Simulation summary

## Al3 In3 P2 Sb4 in Cm, No. 8
PET-OMat-S (machine-learned potential) results
volume per atom: 29.7 A^3/atom